Calculated properties

crystal & symmetry & method & remark & result \\
\hline
Rh6Ga5Ge & No. 65 & DFT (r2SCAN) & - & interband ε2 averaged over 800–2500 nm 21 \\
Hg2SnCl2 & No. 166 & r2SCAN+rVV10 & - & average net Bader charge per Hg atom 0.02 e; average net Bader charge per Sn atom 1.31 e; average net Bader charge per Cl atom -0.68 e \\
Zr3NbV8 & R3m & DFT (r2SCAN) & - & net magnetization 0.25 μB per atom \\
Cs3Ca2NpS6 & No. 12 & r2SCAN+rVV10 & - & effective density of states in the valence band at 300 K 2.4e+20 per cm³; energy separation to the next valence band of the same spin 0.06 eV; absolute energy difference between the majority- and minority-spin VBMs 0.58 eV \\
FrFeMo2O8 & No. 147 & r2SCAN+U & - & Mo–O nearest-neighbor distance 1.73 Å; Fe–O nearest-neighbor distance 2.00 Å; Fr–O nearest-neighbor distance 3.32 Å \\
HfRhPdPt & No. 47 & DFT (r2SCAN) & - & resistivity–mean free path product along the worst axis 12.8 ×10⁻¹⁶ Ω m² \\
iron(II) ultraphosphate & No. 14 & r2SCAN+U & - & EFG tensor eigenvalue Vzz for Fe 19.9 ×10²¹ V/m²; Fe quadrupolar asymmetry parameter ηQ 0.03 \\
FeNb3(PO4)6 & No. 146 & r2SCAN+U & - & ΔHf -2.63 eV per atom \\
ScZrPt6 & P4/mmm & DFT (r2SCAN) & metallic, and in good metals electrons carry most of the heat & bulk-to-shear modulus ratio 2.24; longitudinal sound velocity vL 4.65 km/s; shear-wave speed cs 2.46 km/s; average sound speed v_avg 2.75 km/s; θ_Debye 325 K; κph,min 0.84 W/(m K) \\
Mg2ZnGa & No. 11 & DFT (r2SCAN) & - & interband imaginary permittivity ε″ at 3 eV 12; interband imaginary permittivity ε″ at 5 eV 2.3 \\
CaHgSn & No. 194 & DFT (r2SCAN) & - & DOS(EF) (with SOC) 0.17 per eV per atom \\
C15H16N2OS & P21 & r2SCAN+rVV10 & - & electron effective mass for density of states calculations 6.7 m₀; effective density of states for electrons at T = 300 K 4.4e+20 per cm³; energy difference between the first and second conduction bands 0.00 eV; effective mass (holes) 23 m₀; density of states effective mass of holes 18 m₀; effective density of states in the valence band at 300 K 1.8e+21 per cm³ \\
YRh6Ge3Si & P-6m2 & DFT (r2SCAN) & - & unscreened plasma energy of the conduction electrons 3.25 eV; unscreened plasma energy (minimum over polarisation directions) 3.15 eV; position of the lowest plasmon resonance 19.75 eV; solar absorptance of an opaque sample 45 %; light transmittance τv of a 10 nm layer 24 %; width of the hyperbolic region 0.00 eV \\
Y8MgS4 & No. 87 & r2SCAN+rVV10 & - & volume-normalised absorption cross-section of a small spherical particle in water over 400–700 nm 26 μm²/μm³; volume-normalised absorption cross-section of a small spherical particle in water over 700–1350 nm 9.1 μm²/μm³ \\
Rb2CeYSe4 & No. 10 & r2SCAN+rVV10 & - & Y–Se nearest-neighbor distance 2.89 Å; Ce–Se nearest-neighbor distance 2.98 Å; Rb–Se nearest-neighbor distance 3.39 Å \\
SrPu(BO3)2 & No. 148 & r2SCAN+U & - & VBM offset between the two spin channels 0.63 eV; opposite-spin conduction band edge above the CBM 1.03 eV \\
K2FeNpO6 & No. 225 & r2SCAN+U & - & mean atomic volume 13.3 Å³/atom \\
NbCo9Al2 & P4/mmm & DFT (r2SCAN) & - & resistivity–mean free path product along the worst axis 30.2 ×10⁻¹⁶ Ω m²; transport spin polarization Pt 43 % \\
Bi2Se & No. 164 & r2SCAN+rVV10 & - & Bi–Se nearest-neighbor distance 2.94 Å; NN Bi–Bi separation 3.04 Å \\
IrPd2Sb6 & No. 162 & DFT (r2SCAN) & - & N_5d(EF) of Ir in states/(eV·Ir atom) 0.30; N_4d(EF) of Pd in states/(eV·Pd atom) 0.12; N_5s(EF) of Sb in states/(eV·Sb atom) 0.030; N_5p(EF) of Sb in states/(eV·Sb atom) 0.44 \\
C24H24Cl6Sb & No. 2 & r2SCAN+rVV10 & - & volume-normalised absorption cross-section of a small spherical particle in water over 400–700 nm 2.5 μm²/μm³; volume-normalised absorption cross-section of a small spherical particle in water over 700–1350 nm 0.39 μm²/μm³ \\
In2VBr4 & No. 55 & r2SCAN+U+rVV10 shifted to the HSE06 gap & - & refractive index for 589 nm light polarised parallel to the a-axis 2.50; index of refraction along b at a wavelength of 589 nm 2.47; refractive index nc at 589 nm 2.48 \\
La2Pt3Al5 & No. 72 & DFT (r2SCAN) & - & calculated fundamental gap including spin–orbit effects 0.00 eV \\
NaHoSiO4 & Pnma & DFT (r2SCAN) & - & hole eff. mass (b direction) 1.5 m₀; mh* (∥ c) 3.8 m₀ \\
C10H10N4O6Zn & P21/c & r2SCAN+rVV10 & - & mean Zn Bader volume 9.1 Å^3; mean C Bader volume 8.7 Å^3; mean O Bader volume 15.9 Å^3; mean N Bader volume 12.0 Å^3; mean H Bader volume 3.9 Å^3 \\
CuFeCm2O6 & No. 14 & r2SCAN+U & - & ΔHf -2.44 eV per atom \\
AgV2F12 & No. 2 & r2SCAN+rVV10 & - & magnetisation μ0M 0.061 T \\
LaCoNi & No. 187 & DFT (r2SCAN) & - & net magnetization 0.00 μB per atom \\
La2ScSnC & No. 123 & DFT (r2SCAN) & - & electronic density of states at the Fermi level N(EF) 0.64 per eV per atom \\
In6IrO12 & No. 148 & DFT (r2SCAN) & - & calculated direct-gap volume deformation potential aV -0.14 eV; slope of ln(magnetic moment) vs. ln(volume) 0.16; modulus of hydrostatic compression 170 GPa \\
ZrRh3B & No. 221 & DFT (r2SCAN) & - & average net Bader charge per Zr atom 1.87 e; average net Bader charge per Rh atom -0.63 e; average net Bader charge per B atom 0.02 e \\
C5H7N3 & No. 19 & r2SCAN+rVV10 & - & electron effective mass for density of states calculations 7.8 m₀; effective density of states for electrons at T = 300 K 5.5e+20 per cm³; energy difference between the first and second conduction bands 0.00 eV; effective mass (holes) 5.6 m₀; density of states effective mass of holes 5.9 m₀; effective density of states in the valence band at 300 K 3.6e+20 per cm³ \\